## Ti_4 on 2D hexagonal BN (monolayer), unreacted with the surface
GGA-PBEsol results
remark: the same calculation in r2SCAN+rVV10 missed its lab check
energy of the heaped or upright form less the flat-lying form: 0.29 eV

## InGaZnO4 in the amorphous phase, O atom (bonded to 1 In, 1 Ga and 1 Zn; 3.28 Å from the defect) at an O vacancy holding one H (charge +1; as H on metal; the missing O was bonded to 1 In, 2 Ga and 1 Zn; nearest metals Ga at 1.9 Å, Zn at 2.1 Å, In at 2.3 Å, Ga at 2.5 Å and Ga at 2.9 Å)
r²SCAN results
remark: such values missed their lab check; a learned potential made the glass; the sign means little, as η is near 1
¹⁷O quadrupolar coupling constant C_Q: 4.72 MHz
quadrupolar asymmetry parameter ηQ: 0.94

## the gas-phase dissociative ionization e⁻ + NiCpF → NiCp⁺ + F + 2 e⁻
ωB97M-V//ωB97X-D3(BJ) results
remark: not checked against measurements
thermochemical reaction threshold ΔE(0 K): 12.04 eV

## diamond cubic Si [Fd-3m, cubic], N–Sn complex (N(Si)–Sn(Si)), charge 0, spin 1/2, about C3v symmetry, nucleus: Sn with 3 Si at 2.54 Å and 1 N at 2.84 Å, part of the defect and with the most spin
HSE06 results
remark: the isotropic part lacks core polarization
tin-119 hyperfine tensor eigenvalue with the smallest absolute value: -2035 MHz
A(¹¹⁹Sn) principal value (middle in magnitude): -2035 MHz
principal ¹¹⁹Sn hyperfine coupling constant of largest magnitude: -2954 MHz

## RhAl [Pm-3m], free-standing 3.01 nm thick (111) film, 35 atomic layers, both faces Al-terminated
RPBE on rescaled r²SCAN geometries results
remark: this method missed its lab check on elements' work functions
WF: 4.49 eV

## gas-phase ion-pair formation e⁻ + Al(Me-amd) → Al⁺ + Me-amd⁻ + e⁻, Me-amd: N,N'-dimethylacetamidinato
B2GP-PLYP-D3(BJ)//ωB97X-D3(BJ) results
remark: not checked against measurements
thermochemical reaction threshold ΔE(0 K): 8.56 eV

## aqueous cleavage of the Ge-O bond of GeH2(GeH3)-OH (a cluster model of germanium) by HF2⁻, 3 further explicit waters, etchant at 1 mol/L, associative path
ωB97M-V/SMD//B3LYP-D4 results
remark: this method missed its lab check
electronic energy of the reactant complex relative to the isolated reactants: -35.2 kJ/mol
electronic energy of the intermediate (IM, adduct) relative to the separated-reactant asymptote: -37.5 kJ/mol
product complex (PC) electronic energy relative to infinitely separated reactants: -54.8 kJ/mol

## a free-standing (110) film of 3 cation layers cut from polar orthorhombic (Pca21) ZrO2, polar axis c, bare
r²SCAN+rVV10 results
remark: not checked against measurements; the film left that phase as it relaxed, and what it became depends on the search
average bond length in cation layer 1 from the surface (averaged over both surfaces): 2.069 angstrom
average bond length in cation layer 2 from the surface (averaged over both surfaces): 2.102 angstrom

## wz-GaN:Be,Hf with 12.5% Be and 12.5% Hf as percentages of all cation sites, stress-free, one quasi-random Ga36Be6Hf6N48 cell
r²SCAN+rVV10 results
average Bader charge of Ga: 1.65 e
average Bader charge of Hf: 2.33 e
average Bader charge of Be: 1.73 e
average Bader charge of N: -1.75 e

## surface reaction IrF_ad → Ir_ad + F_ad on C/Ir(111) (C precoverage 3.9 atoms nm⁻²), 1.03 nm² cell
optB88-vdW//rev-vdW-DF2 results
remark: this method puts whole depositions too far uphill; the search may have missed a lower arrangement of the layer
reaction energy at infinite separation of the adsorbed species: 1.34 eV

## surface reaction RuO3_ads → RuO2_ads + O_ads on Ru(0001) with 5.9 × 10¹⁴ cm⁻² of preadsorbed N, 1.02 nm² cell
rev-vdW-DF2 results
length of the breaking Ru-O bond in the transition state: 2.33 angstrom
rigid-slab imaginary frequency at the first-order saddle point, given as a positive number: 214 cm-1
net charge on the adsorbate at the saddle point (Bader partitioning): -0.95 e
zero-point vibrational energy correction to the forward reaction barrier: -0.02 eV

## OH/NH-covered β-Si3N4(0001), with 6.0 OH nm⁻² and 6.0 NH nm⁻², reaction O-H* + Ru(tmm)(CO)3 → O-Ru(CO)3(tmm·H)* (Ru(tmm)(CO)3 = tricarbonyl(trimethylenemethane)ruthenium) at a full inhibitor layer of bis(dimethylamino)dimethylsilane (bound by SiMe2(NMe2)2 + H* → SiC4H12N* + C2H7N; 2.0 per nm²), less one molecule per cell,, 1.50 nm² cell
optB88-vdW//r²SCAN+rVV10 results
remark: not checked against measurements; the slab has a lower form
apparent activation energy relative to the separated reactants: 0.46 eV
reaction barrier from the adsorbed state: 1.38 eV
shift of the transition-state energy by the inhibitor, inhibited less uninhibited surface, each at its best site: -0.22 eV
ΔEr for forming the adsorbed products from the non-interacting reactants: -0.70 eV